Computed values

Calculations on a (010)-oriented surface of CaLaCuTe3 (No. 11) (8.6 Å thick film) with DFT-PBEsol yield an electron affinity of 3.4 eV.
Calculations on a 2D sheet of Bi2Sb3GaTe9 (No. 8) (2 ML) with PBEsol+D3 (remark: doubtful) yield an electron affinity of 4.6 eV.
With DFT-PBEsol, we obtain for a (11-20)-oriented surface of Sr2AsCl (No. 166) (8.9 Å thick film) an electron affinity of 2.6 eV.
Calculations on the (010) surface of Sn2Ge3Se4Te (Cm) (8.2 Å film) with DFT (LDA) yield an electron affinity of 4.2 eV.
Calculations on a 2D sheet of Sn2PtS6 (No. 12) (2 ML) with r²SCAN+D3(BJ) yield an electron affinity of 4.9 eV.
Calculations on a 2D sheet of ZrSnSe4 (No. 36) (3 ML) with DFT (LDA) yield an electron affinity of 4.6 eV.
Calculations on a (110) surface slab of Al2PAs (around 8 angstroms thick, outermost arsenic swapped out for nitrogen) with optB88-vdW yield an electron affinity of 4.2 eV.
With DFT (LDA), we obtain for a sheet of GeO (Imm2) (1 layer) an electron affinity of 3.2 eV.
Calculations on a 2D sheet of AsP5 (No. 8) (2 ML) with sX-LDA (remark: doubtful) yield an electron affinity of 4.3 eV.
With DFT (LDA), we obtain for a (010)-oriented surface of CuHgSI (No. 33) (8.3 Å thick film) an electron affinity of 4.4 eV.
With DFT-PBEsol, we obtain for a (11-20)-oriented surface of Y2ScAlO6 (No. 148) (5.5 Å thick film) an electron affinity of 2.4 eV.
Calculations on a (100)-oriented surface of β-bismuth ferrite (11.1 Å thick film) with DFT-r2SCAN (remark: not the ground state) yield an electron affinity of 4.7 eV.